When LaY₇Ni₄F₃₂ (Cm, No. 8) is calculated with r²SCAN+U, the density is 4.61 g/cm^3 and the formation energy with respect to competing phases is 54 meV atom⁻¹.

We ran DFT (r2SCAN) on AcAlO₃ (Pm3̄m, No. 221) and found that its density is 8.70 g/cm^3, its formation energy with respect to competing phases is -112 meV atom⁻¹ and its energy of cohesion is 6.72 eV/atom.

We ran DFT (r2SCAN) on ReSbO₆ (P2₁/m, No. 11) and found that its density is 6.82 g/cm^3, its formation energy with respect to competing phases is 40 meV atom⁻¹ and its energy of cohesion is 4.89 eV/atom.

When KAg₂NbSe₄ (Ama2, No. 40) is calculated with r²SCAN+rVV10, the density is 4.75 g/cm^3, the formation energy with respect to competing phases is 21 meV atom⁻¹ and the energy of cohesion is 3.84 eV/atom.

We ran DFT (r2SCAN) on Mg₃₆C (P3̄m1, No. 164) (without spin polarization) and found that its density is 1.80 g/cm^3, its energy of cohesion is 1.84 eV/atom and its DOS at the Fermi level is 0.367 per eV per atom.

We ran DFT (r2SCAN) on KZn₂F₆ (P3̄1m, No. 162) and found that its density is 3.45 g/cm^3, its formation energy with respect to competing phases is 42 meV atom⁻¹, its energy of cohesion is 3.42 eV/atom and its DOS at the Fermi level is 0.45 per eV per atom.

We ran r²SCANh on TaCd₈GaSn₄Ge₂P₁₆ (I4̄, No. 82) (without spin polarization) and found that its density is 4.88 g/cm^3.

When BaSr₃Ag₄ (Pm, No. 6) is calculated with DFT (r2SCAN), the density is 5.28 g/cm^3, the formation energy with respect to competing phases is 4 meV atom⁻¹ and the DOS at the Fermi level is 0.56 per eV per atom.

We ran DFT (r2SCAN) on Ag₂CdSiS₄ (I4̄2m, No. 121) and found that its density is 4.51 g/cm^3, its formation energy with respect to competing phases is 14 meV atom⁻¹ and its energy of cohesion is 3.47 eV/atom.

We ran DFT (r2SCAN) on CaNb₄O₁₁ (P6₃22, No. 182) and found that its density is 4.72 g/cm^3, its formation energy with respect to competing phases is 2 meV atom⁻¹ and its energy of cohesion is 6.71 eV/atom.

When Sc₃TlB (Pm3̄m, No. 221) is calculated with DFT (LDA), the density is 6.06 g/cm^3, the formation energy with respect to competing phases is 114 meV atom⁻¹ and the DOS at the Fermi level is 0.96 per eV per atom.

We ran DFT (r2SCAN) on MgZnS2 (P-4m2) and found that its density is 3.03 g/cm^3, its formation energy with respect to competing phases is 31 meV atom⁻¹ and its energy of cohesion is 3.57 eV/atom.